## Hg4S2SeTe (Amm2), on the lattice of Cd4S2SeTe
PBEsol results
remark: without LO-TO splitting
highest phonon wavenumber at q = 0 (without LO–TO splitting): 259 1/cm

## SrEuAu2P2 (Imm2)
PET-OMat-S (machine-learned potential) results
remark: without LO-TO splitting
highest phonon wavenumber at q = 0 (without LO–TO splitting): 293 1/cm

## K2MgNa2P4Zn3 (Fmm2), +3% strain along the [100] axis, no transverse cell relaxation
r2SCAN results
remark: without LO-TO splitting
highest phonon wavenumber at q = 0 (without LO–TO splitting): 340 1/cm

## A15 Mo3Sn (Pm-3n), under biaxial strain of -2% in the (001) plane
CHGNet 0.3.0 (machine-learned potential) results
remark: without LO-TO splitting
highest phonon wavenumber at q = 0 (without LO–TO splitting): 185 1/cm

## Ti2AlC (R-3m), -1% biaxial strain in the (11-20) plane
r2SCAN results
remark: without LO-TO splitting
highest phonon wavenumber at q = 0 (without LO–TO splitting): 668 1/cm

## Cl4Cs2RbTl (I4/mmm)
HSE06 results
remark: without LO-TO splitting
highest phonon wavenumber at q = 0 (without LO–TO splitting): 129 1/cm

## CdIn6Y3Zn2 (C2/m), +2% strain along the [010] axis, no transverse cell relaxation
PET-OMAD-S (machine-learned potential) results
remark: without LO-TO splitting
highest phonon wavenumber at q = 0 (without LO–TO splitting): 183 1/cm

## Br6CdRbSc (P312)
r2SCAN results
remark: without LO-TO splitting
highest phonon wavenumber at q = 0 (without LO–TO splitting): 251 1/cm

## In4N3As (P3m1), -3.6% uniaxial strain along [0001]
PBEsol results
remark: doubtful: the k-mesh, or the interpolation on it, may be too coarse; without LO-TO splitting
highest phonon wavenumber at q = 0 (without LO–TO splitting): 536 1/cm

## RbSeTl (R3m)
HSE12s+SOC results
remark: without LO-TO splitting
highest phonon wavenumber at q = 0 (without LO–TO splitting): 132 1/cm

## RuV3 (Immm), in the Nb3Ru lattice
HSE06 results
remark: without LO-TO splitting
highest phonon wavenumber at q = 0 (without LO–TO splitting): 252 1/cm

## Pd2V3 (I4/mmm)
PET-MAD-S 1.6 (machine-learned potential) results
remark: without LO-TO splitting
highest phonon wavenumber at q = 0 (without LO–TO splitting): 329 1/cm